Simulation summary

transition-state theory on optB88-vdW//r2SCAN+rVV10 gives the reaction O-H* + ZnEt2 → O-ZnEt* + C2H6 (ZnEt2 = diethylzinc) at a full inhibitor layer of butanethiol (bound by BuSH + OH* → C4H9S* + H2O; 3.3 per nm²), less one molecule per cell, on amorphous HfO2 surface with an OH density of 6.7 nm⁻² (10 Pa gas pressure, 1.19 nm² cell) (remark: not checked against measurements; one patch of a glass that a learned potential made; with estimated vibrations) an Arrhenius Ea of the reaction from the adsorbed state at 250 °C of 0.50 eV, a log10(k/s⁻¹) from the adsorbed state at 250 °C of 7.3, a common logarithm of the rate coefficient for the reverse process (per second) at 250 °C of -4.5, an EA (Arrhenius) for volatile product desorption at 250 °C of 0.35 eV, a decadic logarithm of the rate constant for release of the gaseous product from the surface in s⁻¹ at 250 °C of 11.2 and a log10 of the probability of reaction per gas-surface collision at 250 °C of -3.2.